Calculated properties

| Crystal | Space group | System | Theory | Remark | Result |
|---|---|---|---|---|---|
| Zr₄Ti₇VMo₄ | C2/m | far configuration | r2SCAN+D3(BJ)-ATM+SOC | doubtful: the cells may differ in a second way, such as a distortion that only some of them made, so their differences needn't come from the stated change | near-Fermi-level density of states (DOS, window half-width ≈ 0.4 eV) 1.283 states/eV per atom |
| ScAuAl | P-62c | - | vdW-DF3-opt2 | - | near-Fermi-level density of states (DOS, window half-width ≈ 0.4 eV) 0.459 states/eV per atom |
| Mg₁₄InSn | P4/mmm | neutral nitrogen interstitial, supercell size: 32 atoms | DFT-LDA | - | near-Fermi-level density of states (DOS, window half-width ≈ 0.4 eV) 0.408 states/eV per atom |
| TiPd₂ | I4/mmm | substitutional antimony impurity at the palladium site, site fraction 1/18 | MS0 | - | near-Fermi-level density of states (DOS, window half-width ≈ 0.4 eV) 0.483 states/eV per atom |
| Ga₁₂Al₆O₂N₁₃As₃ | P3 | far configuration | AM05 | - | near-Fermi-level density of states (DOS, window half-width ≈ 0.4 eV) 0.100 states/eV per atom |
| Zr₃Nb₂MoN₆ | P3m1 | substitutional titanium impurity at the niobium site (site 2 of 2), site fraction 1/8 | r2SCAN+SOC | - | near-Fermi-level density of states (DOS, window half-width ≈ 0.4 eV) 0.395 states/eV per atom |
| In₃Te₄ | R3̄m | substitutional iodine impurity at the tellurium site (3-fold site), site fraction 1/16 | rVV10 | - | near-Fermi-level density of states (DOS, window half-width ≈ 0.4 eV) 0.318 states/eV per atom |
| Ga₄AlPSb₄ | R3m | substitutional cadmium impurity at the gallium site (site 3 of 4), site fraction 1/12 | N12 | - | near-Fermi-level density of states (DOS, window half-width ≈ 0.4 eV) 0.152 states/eV per atom |
| TaRuSi | P21/m | neutral Ru-on-Si antisite (next to 3 Ru and 6 Ta), 36-atom cell | optPBE-vdW | - | near-Fermi-level density of states (DOS, window half-width ≈ 0.4 eV) 0.648 states/eV per atom |
| Yb₂CdS₄ | I4₁/amd | substitutional indium impurity at the cadmium site, site fraction 1/4 | GGA-PBEsol | - | near-Fermi-level density of states (DOS, window half-width ≈ 0.4 eV) 3.615 states/eV per atom |
| L12 Fe₃Ga | - | substitutional bismuth impurity at the gallium site, site fraction 1/8 | HSE03 | - | near-Fermi-level density of states (DOS, window half-width ≈ 0.4 eV) 0.466 states/eV per atom; electron spin polarization in an energy window around EF -37.49 %; net spin magnetic moment per cell 65.53 μB; highest spin moment of any atom 2.947 μB |
| Hf₃VC₂As₂ | P3m1 | neutral hafnium monovacancy (site 3 of 3), supercell size: 32 atoms | HISS | - | near-Fermi-level density of states (DOS, window half-width ≈ 0.4 eV) 0.340 states/eV per atom |
| Y2IrRh3Ge4 | C222 | Bi substituting for Ge (next to 1 Ge and 4 Rh), 1 in 12 | HSEsol | - | near-Fermi-level density of states (DOS, window half-width ≈ 0.4 eV) 0.312 states/eV per atom |
| Ca₂Sc₂AlZn₇ | Pm | far configuration | HSE | doubtful: the average over energy may be far from the value at the Fermi level itself, and can even change the other way | near-Fermi-level density of states (DOS, window half-width ≈ 0.4 eV) 0.392 states/eV per atom |
| MgVRu₂ | P4/mmm | neutral magnesium-on-vanadium antisite, supercell size: 32 atoms | HSE | - | near-Fermi-level density of states (DOS, window half-width ≈ 0.4 eV) 0.587 states/eV per atom |
| GeSi₄C₂ | Cm | neutral silicon monovacancy (site 4 of 8), supercell size: 42 atoms | r²SCAN | - | near-Fermi-level density of states (DOS, window half-width ≈ 0.4 eV) 0.154 states/eV per atom |